Simulation summary

When In$_2$O$_3$ in Pnma is calculated with r2SCAN shifted to the HSE06 gap, the calculated onset above band gap is 0.25 eV, the onset of direct absorption at 10 per μm is 3.14 eV, the direct absorption at 589 nm is 2.5 per μm and the efficiency of an ideal solar cell 0.5 μm thick by direct absorption is 20.5 %.
We ran r2SCAN shifted to the HSE06 gap on Bi$_5$Nb$_2$O$_{12}$ in C2/m and found that its calculated onset above band gap is 0.13 eV, its onset of direct absorption at 10 per μm is 1.75 eV, its direct absorption at 589 nm is 0.25 per μm and its efficiency of an ideal solar cell 0.5 μm thick by direct absorption is 16.2 %.